Computed values

When the etch step (*Si)2SnF2 → the surface without it + SnF2(g) (SnF2 leaving; once the site has reacted with 1 F2; Sn in place of the reacting Si atom) on Si(100)-(2×1), with one F on each dimer atom (1.18 nm² cell) is calculated with r²SCAN+rVV10 (remark: the saddle covers only a later part of the step; the saddle may be that of another motion), the zero-point vibrational energy correction to the barrier is -0.07 eV. When the etch step (*N)2(*NH)Si(NH2) + HF(g) → (*N)2SiF(NH2)···*NH2 (HF adding across the Si-N back bond (to *NH), with a neighbouring group of the surface as the proton's relay) on Si3N4 (amorphous, surface NH2: 4.3 nm⁻², surface NH: 4.3 nm⁻²) (at the Si that starts bonded to N at 1.71, N at 1.71, N at 1.81 and N at 1.85 Å, 1.16 nm² cell) is calculated with r²SCAN+rVV10 (remark: one patch of a glass that a learned potential made; one site of one small amorphous model; the saddle covers only a later part of the step; the surface is metastable, as it has a lower form), the zero-point vibrational energy (ZPVE) correction to the barrier height from the adsorbed state is 0.00 eV. When the etch step CHF3(g) → CF2 (near the surface, with no covalent bond to it) + F (on 2 Ga) + H (on 1 O) (CHF3 breaking its C-F bond) on uncovered (010) surface of beta-phase Ga2O3 (1.37 nm² cell) is calculated with r²SCAN+rVV10 (remark: other bonds change too; the surface is metastable, as it has a lower form), the zero-point vibrational energy (ZPVE) correction to the barrier height from the adsorbed state is -0.17 eV and the ΔZPE (separated reactants → TS) is -0.14 eV. When the reaction O-H* + Zr(OMe)4 → O-Zr(OMe)3* + MeOH (first ligand exchange) on α-Al2O3(0001) hydroxylated to 15.3 bridging OH/nm² (1.37 nm² cell) is calculated with r²SCAN+rVV10, the ZPE contribution to E_a (from the adsorbed state) is -0.10 eV, the ΔZPE (separated reactants → transition state) is -0.07 eV, the vibrational zero-point contribution to the adsorption energy ΔE_ads in the pre-reaction complex is 0.04 eV and the change in zero-point energy from isolated reactants to isolated products is -0.03 eV. When the reaction O-VCl3* + NH3 → O-VCl2(NH2)* + HCl (co-reactant's ligand exchange; following O-H* + VCl4 → O-VCl3* + HCl; the grafted V is bonded to one O and one OH of the surface) on SiO2(101) surface (α-cristobalite) bearing 4.9 OH/nm² as single silanols (1.63 nm² cell) is calculated with r²SCAN+rVV10, the ZPE(TS) − ZPE(adsorbed state) is -0.20 eV, the ZPE(TS) − ZPE(separated reactants) is -0.08 eV, the change in the pre-reaction adsorption energy on including ZPE is 0.12 eV and the zero-point vibrational energy (ZPVE) correction to the reaction energy between separated reactants and separated products is -0.12 eV. When the ligand transfer F* + NbCl5 → Cl* + NbFCl4, which hands Cl to a top La atom (originally bonded to 9 F) on LaF3(0001) (1.33 nm² cell) is calculated with r²SCAN+rVV10, the ΔE_ZPE for the barrier measured from the adsorbed state is 0.01 eV, the ΔZPE of the transition state relative to the separated reactants is 0.04 eV, the ZPE contribution to the adsorption energy of the unreacted adsorbed state is 0.03 eV and the zero-point vibrational energy correction to the overall reaction energy, separated reactants to separated products is 0.01 eV. When the reaction Ge-H* + Ti(OiPr)4 → Ge-OiPr* + TiH(OiPr)3 (ligand's swap with surface hydrogen) on H-saturated Ge(100)-(2×1) dimer surface, one H per dimer atom (1.28 nm² cell) is calculated with r²SCAN+rVV10 (remark: crowded by its periodic images), the ZPE(TS) − ZPE(adsorbed state) is -0.03 eV and the ZPE(TS) − ZPE(separated reactants) is -0.02 eV. When the etch step H(g) → H (on the site's own Ge), with the surface's Ge-Si and Ge-Cl parted, and Si-Cl formed (the first reaction of H• near the Ge-Si back bond of (*Si)GeCl3; once the site has reacted with 2 Cl2) on (100)-(2×1) Si0.5Ge0.5 with one Cl on each dimer atom (at a site where one Ge atom starts bonded to Cl at 2.17, Cl at 2.17, Cl at 2.17, Si at 2.52 Å, 1.22 nm² cell) is calculated with r²SCAN+rVV10 (remark: includes the strain of a crowded layer; one random arrangement of the alloy), the ΔE_ZPE for the barrier measured from the adsorbed state is 0.02 eV, the ΔZPE of the transition state relative to the separated reactants is 0.05 eV and the ZPE contribution to the adsorption energy of the unreacted adsorbed state is 0.03 eV.